DFT results

r2SCAN+rVV10 gives the (01$\bar{1}$) face of C$_{7}$H$_{7}$NO$_{5}$U (#2) (top layer H (out of CH), then H, C, a half layer of C, H, C, O, C (out of CH) and HN) a mean in-plane tensile surface stress of 0.1 N/m.
DFT (r2SCAN) gives the (100) surface of La6PtAg5 (Cmmm) (ending in La6PtAg5 over La6PtAg5) a mean in-plane tensile surface stress of 0.8 N/m.
r2SCAN+rVV10 gives the (110) surface of BaGeSiS4 (P21/m) (ending in S over S and BaGe) a mean in-plane tensile surface stress of -0.1 N/m.
DFT (r2SCAN) predicts that the (010) face of In$_{2}$PdYb (#63) (top layer Yb, then 2 In) has a mean in-plane tensile surface stress of 0.5 N/m.
DFT (r2SCAN) gives the (10$\bar{1}$1) face of RhBa$_{4}$O$_{6}$ (#167) (top layer a half layer of Rh, then 2 O) a mean in-plane tensile surface stress of -0.5 N/m.
r2SCAN+rVV10 gives the (101) face of NbCrSe$_{5}$ (#11) (top layer Se, then Se, Se and Se) a mean in-plane tensile surface stress of 0.8 N/m.
r2SCAN+U predicts that the (10-11) surface of CoTiO3 (R-3) (ending in O over Co) has a mean in-plane tensile surface stress of -0.8 N/m.
r2SCAN+rVV10 gives the (101) face of chalcopyrite SnCdP$_{2}$ (#122) (top layer a half layer of P, then Cd, P and Sn) a mean in-plane tensile surface stress of 2.2 N/m.
DFT (r2SCAN) gives the (112) face of EuSi$_{2}$ (#141) (top layer Si, then Eu) a mean in-plane tensile surface stress of 1.1 N/m.
DFT (r2SCAN) gives the (110) face of A15 Cr$_{3}$Ge (top layer a half layer of Ge, then Cr) a mean in-plane tensile surface stress of -0.6 N/m.
DFT (r2SCAN) gives the (210) surface of PtAsP (P213) (ending in P over P and 2 Pt) a mean in-plane tensile surface stress of 0.9 N/m.
r2SCAN+rVV10 gives the (110) face of AlGaSrTe$_{4}$ (#125) (top layer a half layer of Sr, then Te) a mean in-plane tensile surface stress of -0.2 N/m.
DFT (r2SCAN) predicts that the (010) face of CrB-type AlHf (top layer Al, then Hf) has a mean in-plane tensile surface stress of 2.2 N/m.
DFT (r2SCAN) gives the (310) face of In$_{5}$Ti$_{2}$ (#127) (top layer In, then Ti) a mean in-plane tensile surface stress of 1.3 N/m.
DFT (r2SCAN) gives the (100) surface of B2 TiRu (Pm-3m) (ending in half a plane of Ru over Ti) a mean in-plane tensile surface stress of 3.1 N/m.
DFT (r2SCAN) gives the (0001) surface of hcp Mg (P63/mmc) (ending in Mg over Mg) a mean in-plane tensile surface stress of 0.8 N/m.
DFT (r2SCAN) predicts that the (100) face of TlYb (#221) (top layer a half layer of Tl, then Yb) has a mean in-plane tensile surface stress of 0.4 N/m.
DFT (r2SCAN) predicts that the (111) surface of CsCl-type LaIn (Pm-3m) (ending in half a plane of In over La) has a mean in-plane tensile surface stress of 1.1 N/m.
DFT (r2SCAN) gives the (20$\bar{1}$) face of alpha-P$_{3}$N$_{5}$ (#15) (top layer a half layer of P, then P and N) a mean in-plane tensile surface stress of -0.4 N/m.
r2SCAN+rVV10 gives the (10-14) surface of LaZnSbS (R-3m) (ending in ZnS over LaSb) a mean in-plane tensile surface stress of 1.0 N/m.
DFT (r2SCAN) gives the (211) face of Ni$_{4}$YAs$_{2}$ (#136) (top layer Ni, then NiAs) a mean in-plane tensile surface stress of 1.5 N/m.
DFT (r2SCAN) predicts that the (011) face of TaBa$_{2}$O$_{3}$N (#63) (top layer TaBa2O3N, then TaBa2O3N) has a mean in-plane tensile surface stress of 1.7 N/m.
DFT (r2SCAN) gives the (11$\bar{2}$0) face of Fe$_{2}$MgCu$_{3}$O$_{8}$ (#166) (top layer a half layer of Cu$_{2}$O$_{4}$, then CuMgFe$_{2}$O$_{4}$) a mean in-plane tensile surface stress of 1.1 N/m.
DFT (r2SCAN) predicts that the (100) face of SnGdO (#129) (top layer SnGdO, then SnGdO) has a mean in-plane tensile surface stress of -0.7 N/m.